- Co4Nb3TaSi4 (space group P-43m): PBEsol E_form -0.7 eV atom⁻¹
- ZnSc2Zr3 (space group P4/mmm): vdW-DF3-opt2 E_form -0.1 eV atom⁻¹
- GaMgBa (space group P4/nmm): MACE-MPA-0 (machine-learned potential) E_form -0.3 eV atom⁻¹
- Ti3NbW2Al2 (space group I4mm): r2SCAN E_form -0.3 eV atom⁻¹
- Fe4ZrMg (space group F-43m): r2SCAN E_form 0.0 eV atom⁻¹
- Ba2Zn4AlGaIn2 (space group Amm2): r2SCAN+rVV10 E_form -0.3 eV atom⁻¹
- CdZrO3 (space group Pnma): r2SCAN-L (remark: doubtful: it includes the strain energy of another functional's geometry) E_form -2.7 eV atom⁻¹
- TaWIr6 (space group P-6m2): PBEsol E_form -0.5 eV atom⁻¹
- SnNi5Sb (space group P4/mmm): PBEsol E_form -0.2 eV atom⁻¹
- TiAg2Na2Se4 (space group C222): r2SCAN E_form -0.9 eV atom⁻¹
- MoMn5 (space group C2/m): PET-OMat-S (machine-learned potential) E_form 0.1 eV atom⁻¹
- Ge2BiGaTe5 (space group Cm): vdW-DF2 E_form -0.1 eV atom⁻¹